DFT-r2SCAN run on monoclinic Pr2Re3B6 (space group #15) finished: spectral reflectance R(λ) at 450 nm = 46 %, spectral reflectance R(λ) at 550 nm = 48 %, spectral reflectance R(λ) at 633 nm = 50 %, spectral reflectance R(λ) at 650 nm = 50 %
DFT-r2SCAN run on orthorhombic YIn (space group #63) finished: spectral reflectance R(λ) at 450 nm = 35 %, spectral reflectance R(λ) at 550 nm = 44 %, spectral reflectance R(λ) at 633 nm = 44 %, spectral reflectance R(λ) at 650 nm = 46 %
DFT-r2SCAN run on rhombohedral Ti2SbS (space group #160) finished: spectral reflectance R(λ) at 450 nm = 51 %, spectral reflectance R(λ) at 550 nm = 51 %, spectral reflectance R(λ) at 633 nm = 54 %, spectral reflectance R(λ) at 650 nm = 55 %
DFT-r2SCAN run on orthorhombic Co2NiRh (space group #51) finished: spectral reflectance R(λ) at 450 nm = 66 %, spectral reflectance R(λ) at 550 nm = 66 %, spectral reflectance R(λ) at 633 nm = 68 %, spectral reflectance R(λ) at 650 nm = 68 %